crystal & symmetry & system & functional & remark & result \\
\hline
VGa₂F₄ & I4/mmm, tetragonal & - & r2SCAN & - & ΔHf -2.31 eV atom⁻¹ \\
Mn₅Cu & Cmmm, orthorhombic & - & r2SCAN & doubtful: the cell isn't fully relaxed & volume per atom 13.5 Å³/atom \\
ScMnFeCo₃ & R3m, rhombohedral & - & r2SCAN & - & density of states N(E) averaged over approximately EF ± 0.4 eV 0.656 states/eV per atom; spin polarisation in the vicinity of the Fermi level -58.01 %; highest Γ-point phonon frequency of the simulation cell 368.6 cm-1; maximum spin magnetic moment on a single atom 3.844 Bohr magnetons; alloy formation enthalpy from the F4̄3m parent compounds ScMnFe₄ and ScMnCo₄ -53.12 meV per atom \\
KHCl₂ & R3̄m, rhombohedral & - & LDA & - & volume per atom 27.9 Å³/atom \\
Bi₂O₂Se & I4/mmm, tetragonal & -0.5% strain applied along the [100] axis & DD-RSH-CAM & - & calculated minimum direct band gap 2.079 eV \\
YTiBr₂Cl₄ & P1, triclinic & - & r2SCAN+D3(BJ) & - & calculated bandgap 0.74 eV \\
VTi₂SiC₄ & P3m1, trigonal & -1% strain applied along the [112̄0] axis & r2SCAN & - & volume per atom 11.9 Å³/atom \\
CaAg3Ga & I4mm & on the lattice of SrAg3Ga & r2SCAN+SOC & - & density of states N(E) averaged over approximately EF ± 0.2 eV 0.420 states/eV per atom \\
Cd₂Zn₄S₂TeSe₃ & C2, monoclinic & - & MN12-SX & - & calculated bandgap 1.81 eV \\
Al₂S₂Se & Imm2, orthorhombic & - & MACE-MPA-0+D3(BJ) (machine-learned potential) & - & minimum optical phonon frequency ω_min at the Γ point (imaginary modes negative) 59.68 cm-1 \\
KIrS₂ & R3m, rhombohedral & - & TASK & - & conduction-band effective mass 0.57 mₑ \\
Mg4ZnS4Te & I-4 & - & HSE06 & - & calculated minimum direct band gap 3.694 eV \\